1. bare (110)-oriented Mo, band of the antisymmetric C-H stretch of CH3 bonded to C (6 modes per cell) at the reacting site after the step SiH3(NiPr2) → SiH3* + NiPr2*, 1.1 nm² surface cell: PBEsol (remark: such values missed their lab check in r2SCAN+rVV10; the product may have lower forms) intensity-weighted band center in the harmonic approximation 3033 cm^-1
2. Rh occupying a single Ru vacancy in CsCl-type RuSi, 4.2 Å below the mixed Ru–Si termination of the (110) surface: RPBE on rescaled rev-vdW-DF2 geometries (remark: the same calculation in rev-vdW-DF2 missed its lab check on pure metals) substitutional energy of Rh at the Ru site (μ_Rh and μ_Ru from the pure solids) -0.08 eV